DFT results

Li2InBS4 [Pc]
functional: HSE06
net magnetization: 0.00 μB per atom

Pd2CuAg [P63/mmc]
functional: r2SCAN
net magnetization: 0.00 μB per atom

Ba$_{2}$SiSe$_{4}$ [Pnma]
functional: r2SCAN+rVV10
net magnetization: 0.00 μB per atom

Ho$_{5}$Pt$_{4}$ [Pnma]
functional: r2SCAN
remark: 4f moments left out
net magnetization: 0.00 μB per atom

TlAuS$_{2}$ [P4bm]
functional: r2SCAN
net magnetization: 0.00 μB per atom

NiMn3Ge4O16 [Immm]
functional: r2SCAN+U
net magnetization: 0.00 μB per atom

Pb$_{8}$Tb$_{18}$ZnI$_{18}$ [P$\bar{3}$m1]
functional: r2SCAN+rVV10
remark: 4f moments left out
net magnetization: 0.04 μB per atom

Ru$_{2}$SnP$_{2}$ [I4/mmm]
functional: r2SCAN+rVV10
net magnetization: 0.00 μB per atom

HgCd$_{3}$Zn$_{2}$Te$_{2}$Se$_{4}$ [P$\bar{4}$m2]
functional: r2SCAN+rVV10
net magnetization: 0.00 μB per atom

KNaBa$_{3}$Al$_{6}$O$_{12}$ [R$\bar{3}$m]
functional: r2SCAN
net magnetization: 0.00 μB per atom

Ca$_{7}$Ag$_{24}$BeF$_{48}$ [Cm]
functional: r2SCAN
remark: the magnetic order is undecided
net magnetization: 0.05 μB per atom

CuTaO3 [Pnma]
functional: r2SCAN
net magnetization: 0.00 μB per atom

AlGeAsO$_{6}$ [P312]
functional: r2SCAN+rVV10
net magnetization: 0.00 μB per atom

RbZnAlF$_{6}$ [Pnma]
functional: r2SCAN+rVV10
net magnetization: 0.00 μB per atom

TiPtAl$_{5}$ [P4/mmm]
functional: r2SCAN
net magnetization: 0.00 μB per atom

TaSiSb [P4/nmm]
functional: vdW-DF-cx
net magnetization: 0.00 μB per atom

Si$_{9}$N$_{11}$ [P6/m]
functional: r2SCAN
net magnetization: 0.00 μB per atom

LiLaBi$_{4}$O$_{12}$ [P2$_{1}$/m]
functional: r2SCAN+rVV10
net magnetization: 0.00 μB per atom

SrCu$_{2}$SiSe$_{4}$ [P3$_{1}$21]
functional: r2SCAN+rVV10
net magnetization: 0.00 μB per atom

GdCuO$_{3}$ [R$\bar{3}$c]
functional: r2SCAN
net magnetization: 0.00 μB per atom

PaVO$_{5}$ [Pma2]
functional: r2SCAN
net magnetization: 0.00 μB per atom

silicon(IV) oxide [I4$_{1}$/amd]
functional: r2SCAN
net magnetization: 0.00 μB per atom

indium monoarsenide [Pbam]
functional: r2SCAN
net magnetization: 0.00 μB per atom

HfTi$_{3}$C$_{3}$N [P2$_{1}$/m]
functional: r2SCAN
net magnetization: 0.00 μB per atom

Pd$_{2}$B [Pbcn]
functional: r2SCAN
net magnetization: 0.00 μB per atom

Pd$_{2}$PtSi [Pnma]
functional: r2SCAN
net magnetization: 0.00 μB per atom

FrAc2SbTe2 [P-3m1]
functional: r2SCAN+D4
net magnetization: 0.00 μB per atom

aluminium orthovanadate [Cmcm]
functional: r2SCAN
net magnetization: 0.00 μB per atom

Mg17Cd5Be2Te23 [Amm2]
functional: r2SCAN+rVV10
net magnetization: 0.00 μB per atom

Mg$_{2}$GaF$_{7}$ [P4$_{2}$/mnm]
functional: r2SCAN
net magnetization: 0.00 μB per atom

CHS$_{3}$ [P2$_{1}$]
functional: r2SCAN+rVV10
net magnetization: 0.00 μB per atom

K$_{2}$PdSb$_{2}$ [Cmcm]
functional: r2SCAN+rVV10
net magnetization: 0.00 μB per atom